Calculated properties

Q: What does r2SCAN give for NbTi₅C₆ in P-3m1, #164?
A: The lowest zone-center optical phonon frequency (negative if imaginary) is 107.3 1/cm.

Q: What does HSE06 give for Ni3InSn2 in P6/mmm (+1.5% biaxial strain in the (0001) plane)?
A: The lowest zone-center optical phonon frequency (negative if imaginary) is 83.14 1/cm.